Calculated properties

two-atom system of uncharged He and Ar in free space, lowest electronic state found, unrestricted calculation by scalar-relativistic r2SCAN => mean-square total spin ⟨S²⟩ at a distance of 0.05 Å 0.00, mean-square total spin ⟨S²⟩ at a distance of 0.07 Å 0.35, mean-square total spin ⟨S²⟩ at a distance of 0.1 Å 0.61, mean-square total spin ⟨S²⟩ at a distance of 0.125 Å 0.78, mean-square total spin ⟨S²⟩ at a distance of 0.15 Å 2.00, mean-square total spin ⟨S²⟩ at a distance of 0.2 Å 2.00
monoclinic (P21/c) Hf0.75Zr0.25O2 with Sc on 6.25% of the cation sites and compensating vacancies on 1.56% of the O sites, stress-free, one quasi-random Hf23Zr7Sc2O63 cell by r2SCAN+rVV10 (remark: not checked against measurements) => Hill-averaged bulk modulus 192 GPa, shear modulus G (VRH) 98 GPa
gas-phase dissociative ionization e⁻ + Ni(CO)3(PMe3) → Ni(CO)2(PMe3) + CO⁺ + 2 e⁻ by ωB97M-V//ωB97X-D3(BJ) (remark: not checked against measurements) => Eth (thermochemical, 0 K) 15.33 eV
amorphous oxide with a metal composition of In:Ga:Zn = 1:4:1, O atom (bonded to 3 Ga at 1.83 to 1.96 Å), quenched, defect-free, sample ID 2 by HSE06 on r2SCAN geometries (remark: such values missed their lab check; a learned potential made the glass) => C_Q (e²qQ/h) of ¹⁷O 5.32 MHz
a-SiO2 slab with 4.1 surface OH per nm², reaction [C2H3O2]* + Ru(C6H6)(chd) → [C2H3O2]Ru(C6H6)* + chd (Ru(C6H6)(chd) = (benzene)(1,3-cyclohexadiene)ruthenium) at a full inhibitor layer of acetic acid (bound by AcOH + OH* → C2H3O2* + H2O; 3.4 per nm²), less one molecule per cell,, surface cell area 1.45 nm² by optB88-vdW//r2SCAN+rVV10 (remark: not checked against measurements; one patch of a glass that a learned potential made; other bonds change too; the slab has a lower form) => energy of the separated products relative to the separated reactants 0.04 eV
amorphous InGaZnO4 of low density (5.53 g/cm³), In atom (neighbours O at 2.04, 2.06, 2.18, 2.29 and 2.56 Å; nearest metal Zn at 3.03 Å; 2.84 Å from the defect) at an O vacancy holding one H (charge 0; as H on metal; the missing O was bonded to 3 In and 1 Ga; nearest metals Ga at 1.9 Å, In at 2.3 Å, In at 2.5 Å, In at 2.8 Å and In at 2.9 Å) by HSE06 on r2SCAN geometries (remark: not checked against measurements; a learned potential made the glass; this method's Ga and In couplings were 30 to 70% too small in two measured radicals; the isotropic part lacks core polarization; this form is never the stable one in HSE06) => ¹¹⁵In isotropic hyperfine coupling constant 76.2 MHz, ¹¹⁵In hyperfine coupling tensor principal component (smallest in magnitude) 65.0 MHz, principal ¹¹⁵In hyperfine coupling constant of intermediate magnitude 67.6 MHz, ¹¹⁵In HFCC (largest-magnitude principal component) 95.9 MHz
amorphous Al2O3 with 7.2 OH per nm², full inhibitor layer of FC6H4NH2 (bound by FC6H4NH2 + OH* → C6H5NF* + H2O), 1.11 nm² cell, 3.6 molecules per nm² by r2SCAN+rVV10 (remark: this method missed its lab check on layers' densities and losses; one patch of a glass that a learned potential made; the full layer is unfavourable at 200 °C and 100 Pa; the slab has a lower form) => average reaction energy per molecule 0.16 eV, reaction energy of re-inserting the least stable molecule into the layer 0.34 eV
bare β-Si3N4(0001), O atom (bonded to O, and to N of the surface) of intact adsorbed O2, coverage 0.67 per nm² by r2SCAN ΔSCF on r2SCAN+rVV10 geometries (remark: its lab check passed, but had no case like this; the surface is metastable, as it has a lower form; at best metastable, as a reacted form is lower; less sure, as electrons probably drifted into a level that the hole pulls down) => O 1s binding energy (referenced to the vacuum level of the adsorbate-free surface, calibrated to one measured line) 539.53 eV
cubic tin monophosphide, (001) surface orientation, in-plane transport direction orthogonal to [110], no grain boundaries, purely diffuse surface scattering by r2SCAN + a Boltzmann size-effect model (remark: not checked against measurements; its bulk resistivity comes from a calculation that missed its lab check) => electrical resistivity as a 5 nm thin film at 295 K 13.7 μΩ-cm, electrical resistivity as a 10 nm thin film at 295 K 11.5 μΩ-cm, electrical resistivity as a 20 nm thin film at 295 K 10.3 μΩ-cm
an isolated pair of neutral Rh and Ir atoms, lowest electronic state found, relative to the separate atoms by scalar-relativistic PBE0 (remark: not checked against measurements; lacks spin-orbit coupling, which matters here) => interaction energy ΔE_int at 1.1 Å 147.1 eV, interaction energy ΔE_int at 1.2 Å 88.68 eV, interaction energy ΔE_int at 1.3 Å 53.04 eV, interaction energy ΔE_int at 1.4 Å 31.28 eV, interaction energy ΔE_int at 1.5 Å 17.64 eV, interaction energy ΔE_int at 1.6 Å 9.244 eV
aqueous conversion of [Hf(SO3)(OH)2(H2O)3] (pentagonal bipyramidal, singlet, ligand bound by 2 O) to [Hf(SO3)(OH)2(H2O)2] (octahedral, singlet, ligand bound by 2 O), balanced by liquid water; ligand, in any protonation state: sulfite by PBE0-D3(BJ)/SMD//B3LYP-D4 with no outer waters (remark: not checked against measurements) => standard Gibbs free energy change at 25 °C -9.7 kJ mol⁻¹
the reaction Al(CH3)3* + NiCl2* → Al(CH3)3Cl* + NiCl* on Al/Ni-terminated NiAl(110) by rev-vdW-DF2 (remark: this method puts whole depositions too far uphill) => reaction energy E_rxn, non-interacting separate adsorbates 0.38 eV
Cu2O(100) with 5.6 bridging OH per nm² (a model of copper's native oxide), reaction [C5H7O2]* + Ru(tmm)(CO)3 → [C5H7O2]Ru(tmm)(CO)2* + CO (Ru(tmm)(CO)3 = tricarbonyl(trimethylenemethane)ruthenium) at a full inhibitor layer of acetylacetone (enol) (bound by Hacac + OH* → C5H7O2* + H2O; 2.8 per nm²), 1.43 nm² cell, gas at 10 Pa by transition-state theory on optB88-vdW//r2SCAN+rVV10 (remark: not checked against measurements; an unconfirmed saddle; with estimated vibrations) => Arrhenius activation energy referenced to the adsorbed state at 250 °C 2.12 eV, log10 of the rate constant from the adsorbed state in s⁻¹ at 250 °C -8.1, log10 kr (reverse reaction, kr in s⁻¹) at 250 °C 4.7, log10 of the reactive sticking probability at 250 °C -21.3
gaseous Sn(iPr)(NMe2)2, name: bis(dimethylamido)(isopropyl)tin by B2GP-PLYP-D3(BJ)//ωB97X-D3(BJ) (remark: not checked against measurements; spin-contaminated) => vertical ionisation energy (VIE) 6.60 eV
N in place of one Ta atom 0.9 Å below the N-terminated ε-TaN(10-11) surface, N does not stay on-site when relaxed by r2SCAN+rVV10 on rescaled rev-vdW-DF2 geometries (remark: the same calculation in rev-vdW-DF2 missed its lab check on pure metals; metastable, as a structure with a displaced host atom lies over 1 eV lower) => reaction energy of N-for-Ta substitution by NH3 gas, with 3/2 H2(g) and solid Ta as by-products 4.33 eV, segregation energy E_seg with respect to the same type of site at a depth of 3.3 Å (negative if this site is favoured) -1.94 eV
rearranged bare (010) surface of β-Ga2O3 after fluorine replaces 7.3 oxygen atoms per square nanometer in a ratio of 2 F to one O, 1.37 nm² supercell by r2SCAN+rVV10 (remark: a rebuilt layer, which a real surface needn't reach) => mean net atomic charge (Bader) before modification, surface Ga that gains 1 added F neighbours 2.00 e, mean Bader charge of surface Ga bonded to 1 added F, after modification 2.04 e, avg. Ga-O back bond length, surface before modification, intact bonds, surface Ga with 1 added F 2.001 Å, mean Ga–O back-bond length after modification, intact back bonds of surface Ga bonded to 1 added F 1.957 Å
IrCl3* + Si* → IrCl2* + SiCl* on Ir(111) by RPBE//rev-vdW-DF2 (remark: the barrier may be too low, as DFT didn't follow the whole path; a lower minimum lies just before the saddle) => E_act vs. separately adsorbed reactants 0.05 eV
anatase titanium dioxide, V_O-mediated C_O diffusion, path: the lowest for long-range travel along one line, charge 0 by DFT (r2SCAN) (remark: a rival form or path lies close; not checked against measurements) => lowest eigenvalue of the saddle-point elastic dipole tensor relative to the orientation-averaged ground state (positive for lattice expansion) -2.2 eV, ΔP2 (ΔP1 ≤ ΔP2 ≤ ΔP3), principal values of the saddle-point elastic dipole minus the orientation-averaged ground-state dipole, positive = expansive 1.0 eV, largest principal value of the saddle-point elastic dipole tensor relative to the orientationally averaged ground-state dipole tensor (positive for lattice expansion) 6.7 eV
polycrystalline C11b MoSi2 interconnect line with no liner, trench AR 2, 295 K, non-specular walls, grains one line-width long by r2SCAN + a Boltzmann-Landauer line model (remark: not checked against measurements; some of the line model's inputs missed their lab checks; the comparison may favor copper; the grain boundaries' resistance may depend on the cell; the grain boundaries' resistance may not be converged) => resistance normalised to a Cu line with a 2 nm liner, 10 nm wide trench 17.0, resistance normalised to a Cu line with a 2 nm liner, 20 nm wide trench 25.7, resistance normalised to a Cu line with a 2 nm liner, 50 nm wide trench 25.4
ZnO (zinc oxide), H-N pair (H_i–N_O), charge 0, Cs symmetry, local vibrational mode: the 2nd highest of 3, a bend or wag of H across its bond to N by HSE06 at r2SCAN's lattice => harmonic vibrational frequency 826 1/cm
cleavage of the Sn–O bond by HF in water for the Sn(OH)3-OSn(OH)3 cluster model of SnO2, 2 additional explicit water molecules, 1 M etchant, pathway in which the metal first binds the incoming group by PBE0-D3(BJ)/SMD//B3LYP-D4 (remark: this method missed its lab check; the change with temperature is unreliable; the metal has fewer neighbors than in many solids, so may react far more easily than its film; the metal may hold too few waters; ωB97M-V's barriers on metals are below measured ones; forms with a further bridge, which can be much lower, were left out) => decadic logarithm of the Eyring–Polanyi rate per bond in s⁻¹ at 80 °C with etchant at 1 mol dm⁻³ 6.9
amorphous In-Ga-Zn oxide (In:Ga:Zn = 2:1:2), O atom (bonded to 3 In; to 2 In and 1 Zn without the defect; 3.53 Å from the defect) at an O vacancy (charge +2; the missing O was bonded to 1 In and 3 Zn; nearest metals Zn at 1.8 Å, Zn at 2.7 Å, In at 3.1 Å, Zn at 3.5 Å and Ga at 3.6 Å) by DFT (r2SCAN) (remark: such values missed their lab check; a learned potential made the glass; includes a lasting rearrangement of the glass; the sign means little, as η is near 1) => C_Q (e²qQ/h) of ¹⁷O -4.65 MHz, electric-field-gradient (EFG) asymmetry η 0.97
F adsorbed on clean Si(100)-p(2×2) with tilted dimers, 10.2 atoms/nm², 1.18 nm² supercell by rev-vdW-DF2//r2SCAN+rVV10 (remark: a rebuilt layer, which a real surface needn't reach; r2SCAN+rVV10 missed its lab check on level shifts) => change in the vacuum level from the unmodified surface, with potentials aligned deep in the slab 1.29 eV
gas-phase reaction TiCl3(OH) → TiCl3 + OH by ωB97M-V//PBE0-D3(BJ) (remark: not checked against measurements) => bond dissociation enthalpy (BDE) at 298 K 406.2 kJ mol⁻¹, reaction free energy at 298 K and 1 bar 365 kJ mol⁻¹, reaction free energy at 500 K and 1 bar 338 kJ mol⁻¹, reaction free energy at 700 K and 1 bar 311 kJ mol⁻¹
Mo(CH2CHCH2)(CO)2* dissociation into Mo(CH2CHCH2)(CO)* and CO* on Mo(321) by optB88-vdW//rev-vdW-DF2 (remark: the same calculation in rev-vdW-DF2 missed its lab check; the saddle has no imaginary mode on a rigid slab) => activation energy from the adsorbed reactant 0.57 eV
non-crystalline In-Ga oxide of metal composition In:Ga = 2:1, In atom (bonded to 6 O at 2.12 to 2.28 Å) (the lower in coupling of 2 such), quenched, defect-free, sample ID 1 by DFT (r2SCAN) (remark: such values missed their lab check, which had only other elements; a learned potential made the glass; the sign means little, as η is near 1) => quadrupole coupling constant C_Q of ¹¹⁵In -62 MHz, electric-field-gradient (EFG) asymmetry η 0.90
amorphous oxide with a metal composition of In:Ga:Zn = 2:3:1, O atom (of a hydroxyl; neighbours Ga at 1.86 Å (which has 4 O), Ga at 2.18 Å (5 O); H at 0.990 Å; 0.99 Å from the defect) at interstitial H (charge -1; as a hydroxyl; nearest metals Ga at 2.5 Å, Ga at 2.6 Å, Ga at 2.6 Å, In at 2.9 Å and In at 2.9 Å) by LAK on r2SCAN geometries (remark: such values missed their lab check; a learned potential made the glass; it may ionize in a larger cell; metals trap two of the electrons, and in HSE06 such forms are almost never as stable as charge +1) => C_Q (e²qQ/h) of ¹⁷O 5.04 MHz, electric-field-gradient (EFG) asymmetry η 0.84
a-SiOCN containing 11 at.% H (Si40O40N18C10H14 cell), one CH4 molecule, at the bottleneck of one simulation cell, within a ring of 7 Si, 2 N and 5 O, centered 1.83 Å from the nearest atom of the unperturbed glass, shortest contact H···O 1.96 Å by transition-state theory on r2SCAN+rVV10 (remark: not checked against measurements; the glass is a bond-switching model; uncertain by an order of magnitude or more; a real film may be far more permeable) => log10 of that cell's dilute-gas permeability in mol/(m s Pa) at 200 °C -49.1, log10 of that cell's dilute-gas permeability in mol/(m s Pa) at 400 °C -39.2
Ti-doped Pbcn Hf0.5Zr0.5O2 (25 cat.% Ti), zero pressure, one Hf12Zr12Ti8O64 SQS by DFT (r2SCAN) (remark: not checked against measurements) => minimum pseudocubic lattice parameter 4.857 Å, bpc (apc ≤ bpc ≤ cpc) 5.138 Å, largest pseudocubic lattice parameter 5.675 Å
non-crystalline Ga-Zn oxide of metal composition Ga:Zn = 2:1, Ga atom (bonded to 4 O; 3.59 Å from the defect) at interstitial H (charge -1; as H on metal; nearest metals Ga at 1.6 Å, Zn at 1.8 Å, Ga at 2.9 Å, Ga at 3.2 Å and Zn at 3.2 Å) by HSE06 on r2SCAN geometries (remark: such values missed their lab check; a learned potential made the glass; usually not the lowest form at this charge; includes a lasting rearrangement of the glass) => ⁷¹Ga NMR quadrupolar coupling parameter C_Q -13.3 MHz
an isolated pair of neutral Te and Xe atoms, lowest electronic state found, relative to the separate atoms by scalar-relativistic ωB97M-V (remark: not checked against measurements) => interaction energy ΔE_int at 1.4 Å 75.70 eV, interaction energy ΔE_int at 1.5 Å 53.39 eV, interaction energy ΔE_int at 1.6 Å 37.48 eV, interaction energy ΔE_int at 1.8 Å 18.09 eV, interaction energy ΔE_int at 2 Å 8.475 eV, interaction energy ΔE_int at 2.2 Å 3.895 eV
gas-phase reaction GeCl2(NH2)2 → GeCl(NH2)2 + Cl by PBE0-D3(BJ) => bond dissociation enthalpy (BDE) at 298 K 395.2 kJ mol⁻¹, ΔS(298 K, 1 bar) for the reaction 146 J/(mol K)